Calculated properties

Compound  Functional  Remark  Result
Se on S's site beside a vacancy of S across the layer in free-standing monolayer 2H-MoS2  HSE  a lower bound, as the guest's own compounds aren't counted; not checked against measurements  formation energy when neutral (Mo-rich, with Se from solid Se) 0.38 eV; formation energy when neutral (S-rich, with Se from solid Se) 3.31 eV
isolated Cl adatom on 2% biaxially compressed free-standing monolayer 2H-WSe2  HSE  not checked against measurements  formation energy when neutral (from Cl2 gas) 0.64 eV